[G0W0@ωB97X-D3(BJ)//ωB97X-D3(BJ)] gaseous BCl(OiPr), name: chloro(isopropoxo)boron (remark: not checked against measurements): ionisation energy of occupied level 1, counted from the highest, degenerate levels grouped = 8.4 eV, ionisation energy of occupied level 2, counted from the highest, degenerate levels grouped = 11.6 eV, ionisation energy of occupied level 3, counted from the highest, degenerate levels grouped = 11.9 eV, ionisation energy of occupied level 4, counted from the highest, degenerate levels grouped = 12.2 eV, ionisation energy of occupied level 5, counted from the highest, degenerate levels grouped = 12.5 eV, ionisation energy of occupied level 6, counted from the highest, degenerate levels grouped = 12.7 eV
[PBEsol] perovskite SrZrO3 with 1 Al for Zr and 1 Ta for Zr in 8 formula units, lowest arrangement found, stress-free, space group P-1, pseudocubic axes a ≤ b ≤ c (remark: the same calculation in PBEsol on the r2SCAN+rVV10 structure missed its lab check): optical relative permittivity parallel to a = 4.63, bb component of the electronic dielectric tensor = 4.63, optical dielectric constant along the c axis = 4.65
[r2SCAN+rVV10//rev-vdW-DF2] reaction Al(CH3)3* → Al(CH3)2* + CH3* on Rh(111) precovered with 1.3 hfac per nm², 1.57 nm² cell, hfac: hexafluoroacetylacetonate (remark: the same calculation in rev-vdW-DF2 missed its lab check on clean surfaces' barriers; an adsorbed state may be short-lived; the slab's lower magnetic state isn't used): energy barrier for the surface reaction from the adsorbed initial state = 0.20 eV
[r2SCAN+rVV10//rev-vdW-DF2] adsorbed CH₃ on iPr-dad-precovered (0.6 nm⁻²) Co/Si-terminated CoSi(100), 1.56 nm² cell, iPr-dad: 1,4-diisopropyl-1,4-diazabutadiene (remark: the same calculation in rev-vdW-DF2 missed its lab check on clean surfaces; the energy of spin polarization is rev-vdW-DF2's; the slab's lower magnetic state isn't used; the clean surface's cell may differ in width): shift in adsorption energy vs. the clean surface (positive if weaker) = -0.01 eV
[r2SCAN+rVV10] (2×1) Si(001) with H termination everywhere else, band of the Si-Si stretch of SiH3 bonded to Si (mixed with the motion of the slab's own bonds; one mode per cell) at the reacting site after the step Si2H6(g) → SiH3* + SiH3* (at the two atoms of one dimer (bare Si and bare C)), cell covering 2.4 square nanometres (remark: the product may have lower forms): bond length averaged over the stretching bonds = 2.343 Å, Cartesian spring constant between the bonded atoms along the internuclear axis = 9.0 eV/Å²
[PBEsol on HSE06 geometries] monoclinic O₂Zr (P2₁/c, #14), pair made of an O-site vacancy and Ga at the Zr position, charge -2, spin 1/2, on the O site with 3 Zr at a mean 2.09 Å, about C1 symmetry, nucleus: Zr with 6 O at 2.11 to 2.26 Å, with the most spin (remark: hardly checked against measurements for such a metal; much of the isotropic part may be the PAW potential's error; the isotropic part is numerically unsure by about 3 MHz; the orbital term is left out, and may be large; the isotropic part lacks core polarization): ⁹¹Zr Fermi contact term A_iso = 39.1 MHz
[r²SCAN] amorphous gallium-zinc oxide (5:1 Ga:Zn), O atom (bonded to 2 Ga and 1 Zn at 1.82 to 1.95 Å) (the lower in coupling of 2 such), defect-free, melt-quenched sample 8 (remark: such values missed their lab check; a learned potential made the glass): ¹⁷O QCC (C_Q) = 5.25 MHz, ηQ = 0.68
[HISS] (V_N + F) near the interface of polar-oriented GaN with overlying SiO₂, 3.9 Å deep in GaN, interface 1, Ga-face (0001) GaN/SiO₂ (remark: one site in one model; the same calculation in HSE06 missed its lab check): energy of the +2/0 transition level relative to the valence-band edge of GaN = 2.97 eV
[B2GP-PLYP-D3(BJ)//ωB97X-D3(BJ)] gas-phase dissociation Pd(MeCp)(allyl) → Pd(MeCp) + allyl (remark: not checked against measurements): bond dissociation energy (BDE) at 0 K = 3.38 eV
[PBEsol] α-cristobalite SiO2(101) with 4.9 single silanols per nm², band of the antisymmetric N-C stretch of CH3 bonded to N (mixed with the rock of CH3 bonded to N; 3 modes per cell) at the reacting site before the step O-Mo(NMe2)3* → O-MoH(NMe2)2* + MeN=CH2 (earlier: Mo(NMe2)4 binds at O-H and loses NMe2 as HNMe2), 1.6 nm² cell (remark: such values missed their lab check in r2SCAN+rVV10): intensity-weighted band center in the harmonic approximation = 1156 cm-1
[harmonic transition-state theory on rev-vdW-DF2] the reaction Al(CH3)3* → Al(CH3)2* + CH3* on Mo(321) precovered with 7.2 Cl per nm², 1.11 nm² cell (remark: this method missed its lab check on clean surfaces' barriers; an adsorbed state may be short-lived; the layer rearranges into a higher form than its reference, and a lower one may exist; may be too fast, as any rise to the separated fragments isn't counted): log10 of the forward rate coefficient in s⁻¹ at 200 °C = 12.9, log10 of the forward rate coefficient in s⁻¹ at 300 °C = 13.1, log10 of the forward rate coefficient in s⁻¹ at 400 °C = 13.1
[PBEsol ΔSCF on r2SCAN geometries] corundum (Al₂O₃), pair made of Ge at the Al position and Ga at the Al position, charge -1, atom: O with 2 Al at 1.81 to 1.83 Å, 1 Ga at 2.00 Å and 1 Ge at 2.30 Å, 2.0 Å from the defect (remark: such values missed their lab check): O 1s XPS chemical shift relative to the defect-free host = -1.21 eV
[r²SCAN] m-HfO₂, pair made of Ti at the Hf position and C at the O position, O site (3 × Hf, 2.04–2.14 Å), q = +2: Bader charge of one Hf atom 2.9 Å from the defect center = 2.59 e, Bader charge of one O atom 3.1 Å from the defect center = -1.30 e, Bader charge of one O atom 3.2 Å from the defect center = -1.33 e, Bader charge of one Hf atom 3.2 Å from the defect center = 2.64 e, Bader charge of one O atom 3.3 Å from the defect center = -1.33 e, Bader charge of one Hf atom 3.4 Å from the defect center = 2.67 e
[r²SCAN] GaN, pair made of Li at the Ga position and B at the Ga position, total magnetic moment 0 μB for q = 0 and 1 μB for q = -1 (remark: the same atoms are lower as another defect; the spin is unsure; one charge would lose its carrier to a band; one vibration describes it poorly; from an extrapolated curve; such values missed their lab check): dimensionless Huang–Rhys coupling constant S for the defect relaxing in charge state 0 from its charge -1 geometry = 5.8, dimensionless Huang–Rhys coupling constant S for the defect relaxing in charge state -1 from its charge 0 geometry = 59
[r2SCAN+rVV10] a 4-atom Bi cluster on monolayer 1T-SnS2, unreacted with the surface (remark: this method missed its lab check): flat-lying to heaped or upright conversion energy = -1.49 eV
[LAK on r2SCAN geometries] amorphous InGaZnO_x (In/Ga/Zn molar ratio 2/3/1), O atom (bonded to 3 In and 1 Zn; to 3 In without the defect; 3.33 Å from the defect) at interstitial H (charge -1; as H on metal; nearest metals Zn at 1.6 Å, Ga at 1.7 Å, Ga at 3.2 Å, Ga at 3.5 Å and Zn at 3.6 Å) (remark: such values missed their lab check; a learned potential made the glass; usually not the lowest form at this charge): ¹⁷O QCC (C_Q) = 1.36 MHz